Simulation summary

Crystal  Symmetry  Case  Theory  Remark  Result
As5La6P  No. 12  (010) surface plane, 6.5 Å slab  r²SCAN  -  work function Φ 3.4 eV
LaSc2Al3  P4/mmm  (110) surface, 7.3 Å film  PBEsol  -  calculated band gap E_g 0.0 eV
scandium antimonide  No. 194  (11-20) surface plane, 8.2 Å slab  SevenNet-l3i5 (machine-learned potential)  -  specific surface energy 1.0 J m⁻²
Ba2Ca2CoMnN4  No. 8  -  PBEsol  -  volume 19 Å^3/atom
Ga3Sc4Si  No. 25  -  r2SCAN+SOC  -  D(E) averaged from about 0.4 eV below to about 0.4 eV above E_F 0.667 states/eV per atom
BiLuO4  No. 13  -  HISS  -  calculated band gap E_g 2.8 eV
F18Ga3Nb2V  No. 2  -  PBEsol  doubtful  m_h* (harmonic average over directions) 1.010 m0
Pt2RuSc3  No. 123  (110) surface plane, 9.3 Å slab  PBEsol  -  specific surface energy 1.7 J m⁻²
CN3Nb3Zr  No. 156  -  r²SCAN  -  formation energy from the elements -1.3 eV per atom
cubic calcium metasilicate perovskite  -  point defect Fe_Si, 1 of 8 replaced  HLE16  -  total spin moment m_s of the cell 5.999 μB; maximum spin magnetic moment on a single atom 3.993 μB
Pd2PtZn3Zr3  No. 189  (10-10) surface plane, 18.5 Å slab  r²SCAN  -  ⟨d_NN⟩ 2.662 Å; film thickness measured between the outermost atomic centers 16.79 Å; minimum interatomic distance 2.590 Å
Cu2Ga2LaMg  No. 164  (10-10) surface plane, 11.0 Å slab  PBEsol  -  specific surface energy 1.5 J m⁻²
ordered ZnSe0.125Te0.875  No. 25  -  r²SCAN  doubtful  imaginary refractive index (589 nm) 0.131; imaginary refractive index (193 nm) 2.225
InB4Sb5  Imm2  -  PBEsol  -  D(E) averaged from about 0.2 eV below to about 0.2 eV above E_F 0.138 states/eV per atom
Hf2SeTe5Zr  No. 156  point defect Nb_Hf (next to 6 Te), 1 of 8 replaced  SOGGA  -  D(E) averaged from about 0.4 eV below to about 0.4 eV above E_F 0.325 states/eV per atom
Ag2As4La4OS  No. 8  -  BEEF-vdW  doubtful: it includes the strain energy of another functional's geometry  formation energy from the elements -1.4 eV per atom